First-principles data

compound & symmetry & system & functional & remark & result \\
\hline
Hf2TiSiC4 & P3m1 & Sc substituting for Ti, 1 in 4 & DFT (LDA) & doubtful & total spin magnetic moment of the cell 0.011 Bohr magnetons; largest atomic spin magnetic moment 0.000 Bohr magnetons \\
tetragonal WRhNi$_{6}$ & I4/mmm & (100) surface plane, 5.5 Å film & DFT-PBEsol & - & workfunction 4.97 eV \\